DFT results

When a (021) slab of Lu-Ni-Al compound Lu2Ni9Al [Cmmm] is calculated with r2SCAN meta-GGA, the surface energy per unit area is 2.14 J/m².
When a (012) slab of CaMnO3 (calcium manganite) [Pnma] is calculated with r2SCAN meta-GGA, the surface energy per unit area is 1.58 J/m².